{"formula": "ZnInGaO4", "sg": "R3m", "case": "Ba on In's site, ordered model, charge -1", "xc": "GGA-PBEsol", "remark": "its small supercell probably lowers the symmetry", "minimum principal value of the onsite force-constant tensor Φii of the barium atom [eV/Å²]": 5.2, "Ba self-force constant in the principal direction of intermediate stiffness [eV/Å²]": 13.7, "largest eigenvalue of the on-site force-constant matrix of Ba [eV/Å²]": 13.7}